Calculated properties

cubic TaMnFeCo in F-43m by r2SCAN => ħω_p (intraband, unscreened) 3.62 eV, lowest plasmon energy ħω_pl 17.09 eV, solar absorptance α_s (opaque) 44 %, daylight transmittance of a 10 nm film 15 %, mean interband ε″ (800–2500 nm) 29
triclinic C15H15NO4S in P-1 by r2SCAN+rVV10 => average volume of carbon atoms by Bader partitioning 10.4 Å3, average volume of hydrogen atoms by Bader partitioning 6.2 Å3, average volume of oxygen atoms by Bader partitioning 16.7 Å3, average volume of nitrogen atoms by Bader partitioning 13.3 Å3, average volume of sulfur atoms by Bader partitioning 5.6 Å3
hexagonal SrRh6SiBi3 in P-6m2 by r2SCAN => number of electrons in occupied 4d states per Rh atom 8.5, centroid of the occupied Rh 4d PDOS (E_F = 0) -2.56 eV, number of electrons in occupied 3p states per Si atom 2.6, centroid of the occupied Si 3p PDOS (E_F = 0) -4.58 eV, number of electrons in occupied 6s states per Bi atom 1.7, centroid of the occupied Bi 6s PDOS (E_F = 0) -11.93 eV
orthorhombic CaIrGa3Al in Pmma by r2SCAN => formation energy per atom -0.61 eV/atom
quaternary Heusler CrFeCoGa by r2SCAN => elastic shear modulus 85.1 GPa, modulus of elasticity in tension 210 GPa, Poisson's ratio 0.24, ρ 8.16 g/cm^3, incompressibility K 133 GPa, Ranganathan–Ostoja-Starzewski anisotropy index 1.7
trigonal Pb2SnAs2S6 in P-3 by r2SCAN+rVV10 => m_n* parallel to the (001) plane 0.75 mₑ, m_e*[001] 0.76 mₑ
tetragonal ZrIr4Zn2Ge in P4/mmm by r2SCAN => σ_abs/V for a small spherical nanoparticle in water at λ = 400–700 nm 11 μm²/μm³, σ_abs/V for a small spherical nanoparticle in water at λ = 700–1350 nm 4.9 μm²/μm³
tetragonal Ti4Zn5 in I4/mmm by r2SCAN => Ti 3d contribution to N(E_F) in states per eV per Ti atom 0.67, Zn 3d contribution to N(E_F) in states per eV per Zn atom 0.009
monoclinic Na2Mg2WO6 in C2/m by r2SCAN => average volume of sodium atoms by Bader partitioning 8.2 Å3, average volume of magnesium atoms by Bader partitioning 4.6 Å3, average volume of tungsten atoms by Bader partitioning 8.5 Å3, average volume of oxygen atoms by Bader partitioning 15.7 Å3
orthorhombic KSrVO4 in P212121 by r2SCAN => K/μ 1.81, longitudinal speed of sound 5.45 km/s, shear wave velocity 3.07 km/s, average elastic wave velocity v_m 3.42 km/s, T_D 409 K, amorphous limit of the lattice thermal conductivity 1.0 W/mK
double perovskite Sr2InTaO6 by r2SCAN => elastic constant C46 1.8 GPa
TiTe2 in R-3m by r2SCAN+rVV10 => average volume of titanium atoms by Bader partitioning 10.9 Å3, average volume of tellurium atoms by Bader partitioning 36.9 Å3
tetragonal RbSn2Br5 in I4/mcm by r2SCAN + spin-orbit coupling => valence-band spin splitting 0.00 meV, k-linear spin-splitting coefficient of the valence band 0.00 eV Å, SOC-induced conduction-band spin splitting 0.00 meV, spin-splitting coefficient α_CB 0.00 eV Å
orthorhombic La2Rh3Sn5 in Ibam by r2SCAN => nearest-neighbour bond length d(Rh–Sn) 2.58 Å, nearest-neighbour bond length d(La–Sn) 3.20 Å
Rb2MgGeBr6 in Fm-3m by r2SCAN+rVV10 => DOS effective mass m_d* of the conduction band 0.85 mₑ, 300 K effective density of conduction-band states N_C 2e+19 cm⁻³, energy difference between the first and second conduction bands 1.73 eV, m_h* 1.2 mₑ, density-of-states mass m_d* for holes 6.5 mₑ, effective DOS N_v (T = 300 K) 4.1e+20 cm⁻³
orthorhombic HfGaGe in Cmcm by r2SCAN => reflection dip wavelength λ_dip 680 nm, reflectivity at the dip 48 %
SrPbHf2O6 in Imm2 by r2SCAN + spin-orbit coupling => valence-band spin splitting 1 meV, SOC-induced conduction-band spin splitting 31 meV, spin-splitting coefficient α_CB 0.48 eV Å
tetragonal La2Zn3InAl4 in P-4m2 by r2SCAN => CIELAB lightness L* 81, colour parameter a* 1, CIELAB b* -1, colour coordinate C* (CIELAB) 2
La2Zn3InGa4 in P-4m2 by r2SCAN => DOS(E_F) 0.27 per eV per atom
cubic RbNiF3 in Pm-3m by r2SCAN+U => EFG V_zz (Rb) 0.00 ×10²¹ V/m², EFG V_zz (Ni) 0.00 ×10²¹ V/m², EFG V_zz (F) 11.5 ×10²¹ V/m², η_Q(F) 0.00
rhombohedral Y3Ni8Ag in R3m by r2SCAN => formation energy per atom -0.32 eV/atom
C14 HfAl2 by r2SCAN => elastic constant C11 271 GPa, elastic constant C12 54.0 GPa, elastic constant C13 63.9 GPa, elastic constant C33 247 GPa, elastic constant C44 97.1 GPa
orthorhombic Pb3Te2S in Immm by r2SCAN+rVV10 => formation energy per atom -0.51 eV/atom
orthorhombic BiSeCl in Pnma by r2SCAN+rVV10 => DOS effective mass m_d* of the conduction band 1.6 mₑ, 300 K effective density of conduction-band states N_C 5e+19 cm⁻³, energy difference between the first and second conduction bands 0.00 eV, m_h* 2.4 mₑ, density-of-states mass m_d* for holes 6.6 mₑ, effective DOS N_v (T = 300 K) 4.2e+20 cm⁻³